[RPBE//r2SCAN+rVV10] α-Al2O3(0001) bearing 15.3 bridging OH per nm² (hydroxylated), reaction O-H* + SiF4 → O-SiF3* + HF (first ligand exchange), in-plane supercell area of 1.37 nm² (remark: r2SCAN+rVV10 missed its lab check on barriers; a lower path may exist): activation barrier (largest rise from a minimum to a saddle) = 0.39 eV, transition-state energy (relative to the separated reactants) = 0.72 eV, reverse barrier (largest rise from a minimum to a saddle) = 0.54 eV, overall barrier (largest rise from any state to a later one, desorption included) = 0.72 eV
[rev-vdW-DF2] CH3_ad on the RhAl(110) facet terminated by both Al and Rh and already bearing C adatoms at an areal density of 8.9 nm⁻², in-plane cell area 1.01 nm² (remark: this method missed its lab check on clean surfaces; the surface itself rearranges; the layer rearranges into a lower form than its reference; the layer has a lower arrangement that the search missed; may include a further rebuilding of the surface; the layer is metastable): adsorption energy (negative if bound) = -2.82 eV
[r2SCAN+rVV10//rev-vdW-DF2] the reaction AlH2(MeCp)* → AlH2* + (MeCp)* on Al-terminated D023-ZrAl3(110) (remark: this method puts whole depositions too far uphill): reaction energy (each species adsorbed separately) = 0.50 eV
[rev-vdW-DF2] NiCl2* + H* → NiCl* + HCl* on Si-terminated NiSi2(111) with a H precoverage of 7.8 per nm², in-plane cell area 1.15 nm² (remark: this method missed its lab check on clean surfaces' barriers; the layer rearranges into a higher form than its reference, and a lower one may exist; it may split as it lands): activation barrier from the separately adsorbed reactants = 1.05 eV
[r2SCAN+rVV10] bare, unpassivated (101) surface of the anatase polymorph of TiO2, O atom (bonded to C and Si, and to Ti of the surface) of intact adsorbed SiMe3(OMe), areal coverage of 0.86 per square nanometer: bond length O-C = 1.45 Å, bond length O-Si = 1.71 Å, bond length O-Ti (to the surface) = 2.27 Å, height above the adsorbate-free surface's top heavy atom = 1.4 Å
[r2SCAN+rVV10 on rescaled rev-vdW-DF2 geometries] CoSi2(110) slab with one S atom substituted at the Si site 1.9 Å below its Co/Si-terminated surface (remark: the same calculation in rev-vdW-DF2 missed its lab check on pure metals): substitution energy (S taken from gaseous H2S minus H2, Si returned to solid Si) = 1.06 eV, segregation energy (from the like site 3.8 Å deep, negative if this site is favored) = 0.14 eV
[r2SCAN+rVV10] AlN(0001), with three F for every four top Al atoms, surface Al atom (bonded to 3 N, and to N of the adsorbate; 1.9 Å below the adsorbate-free surface's top heavy atom) beside intact adsorbed aniline, coverage 1.00 per nm² (remark: the slab has an unscreened polarization field; a bond of the surface opens): shortest bond length Al-N = 1.84 Å, longest bond length Al-N = 1.88 Å, bond length Al-N (to the adsorbate) = 1.97 Å
[LC-ωPBE-D3(BJ)/SMD//B3LYP-D4] neutral aqueous hydrolysis of Ge(OH)3–OGe(OH)3 (a cluster mimicking GeO2) at the Ge–O bond, associative pathway in pure water, 4 extra explicit H2O (remark: this method missed its lab check): Gibbs energy barrier at 25 °C (largest rise from the reactants or any minimum reached first) = 57.9 kJ/mol, log10 of the Eyring rate per bond in s⁻¹ (25 °C, in pure water) = 2.6
[PBEsol on r2SCAN+rVV10 geometries] Pca2_1 Hf0.5Zr0.5O2(001) ferroelectric capacitor with HfN(110) top and bottom electrodes in short circuit, ordered alloy, 8 cation layers thick, HfN (NaCl structure) strained to the film's in-plane lattice, single-domain state, abrupt interfaces, polarization zero at cubic fluorite (remark: the same calculation in r2SCAN+rVV10 missed its lab check; the electrode is strained by up to 5.1%; a band edge may be pinned at the Fermi level; electrons in the film probably pin an interface's barrier; includes any change in the interface's bonding): change in the electron barrier on polarization switching (pointing away from the electrode minus toward it) = 0.55 eV
[optB88-vdW//rev-vdW-DF2] dissociation of adsorbed RuCl2(CO)3 into adsorbed RuCl(CO)3 and Cl on Zn-precovered Ru(0001) (15.7 Zn atoms per nm²), in-plane cell area 1.02 nm² (remark: the same calculation in rev-vdW-DF2 missed its lab check on clean surfaces' barriers; it may split as it lands): activation barrier from the adsorbed reactant = 0.14 eV
[optB88-vdW//rev-vdW-DF2] reaction Cu(P(CH3)3)(Cp)* → Cu(P(CH3)3)* + (Cp)* on Al-terminated θ-CuAl2(001) precovered with 6.6 CH3 per nm², in-plane cell area 1.83 nm² (remark: the same calculation in rev-vdW-DF2 missed its lab check on clean surfaces' barriers; the surface itself rearranges; the saddle has no imaginary mode on a rigid slab; the layer rearranges into a higher form than its reference, and a lower one may exist): activation barrier from the adsorbed reactant = 0.62 eV
[transition-state theory with Eckart tunneling on CCSD(T)//ωB97X-D3(BJ)] the gas-phase protolysis ScCl3 + CH3C(O)OH → Sc(CH3C(O)O)Cl2 + HCl (remark: the same calculation in ωB97M-V missed its lab check on rates; in ωB97M-V at 300 °C it's limited by collisions, so only an upper bound; overstated, as the saddle lies below the reactants; its basis overbinds saddles with such heavy atoms, so the barrier is probably too low): log10 of the rate constant in cm³ molecule⁻¹ s⁻¹ (100 °C, high-pressure limit) = -9.5, log10 of the rate constant in cm³ molecule⁻¹ s⁻¹ (200 °C, high-pressure limit) = -9.4, log10 of the rate constant in cm³ molecule⁻¹ s⁻¹ (300 °C, high-pressure limit) = -9.4, log10 of the rate constant in cm³ molecule⁻¹ s⁻¹ (400 °C, high-pressure limit) = -9.4
[r²SCAN] interstitial H in amorphous In-Sn oxide (In:Sn = 5:1), charge -1, as a hydroxyl whose O is bonded to Sn at 2.07 Å, In at 2.32 Å, with the next O 1.77 Å from H (remark: a learned potential made the glass; this method's wavenumbers just missed their lab check): harmonic O-H stretch wavenumber = 3218 cm-1, O-H bond length = 0.991 Å, Bader charge of H = 0.62 e
[r²SCAN] low-density non-crystalline InGaZnO4 (mass density 4.75 g/cm³), In atom (neighbours O at 2.07, 2.12, 2.17, 2.20 and 2.22 Å; nearest metal Zn at 2.89 Å; 3.71 Å from the defect) at an O vacancy holding one H (charge 0; as H on metal; the missing O was bonded to 3 In; nearest metals In at 1.8 Å, In at 2.0 Å, In at 2.2 Å, Zn at 3.1 Å and Zn at 3.3 Å) (remark: not checked against measurements; a learned potential made the glass; it may ionize in a larger cell; this method's Ga and In couplings were 30 to 70% too small in two measured radicals; the isotropic part lacks core polarization; this form is never the stable one in HSE06): isotropic ¹¹⁵In hyperfine coupling = 46.4 MHz, principal ¹¹⁵In hyperfine value (smallest in size) = 45.7 MHz, principal ¹¹⁵In hyperfine value (middle in size) = 45.9 MHz, principal ¹¹⁵In hyperfine value (largest in size) = 47.5 MHz
[ωB97X-D3(BJ)] gas-phase protolysis Ir(CH2CHCHCH2)Cp + HCOOH → Ir(CH2CHCHCH2)(HCOO) + CpH: activation entropy at 298 K and 1 bar (from separated reactants, singlet path) = -166.9 J/(mol K), zero-point contribution to the activation enthalpy (from separated reactants, singlet path) = -12.7 kJ/mol
[r²SCAN] amorphous Ga2O3, Ga atom (neighbours O at 1.85, 1.87 and 1.91 Å; H at 1.54 Å; nearest metal Ga at 3.02 Å; 1.54 Å from the defect) at interstitial H (charge -1; as H on metal; nearest metals Ga at 1.5 Å, Ga at 2.2 Å, Ga at 2.7 Å, Ga at 2.8 Å and Ga at 2.9 Å) (remark: not checked against measurements; a learned potential made the glass; usually not the lowest form at this charge; without the cell's charged background, about 0.2 eV higher per unit of positive charge; with the core hole its sign may differ): initial-state Ga 1s binding-energy shift (relative to its element's mean in the defect-free film) = -0.13 eV, initial-state Ga 1s binding-energy shift (relative to the same atom without the defect) = 0.14 eV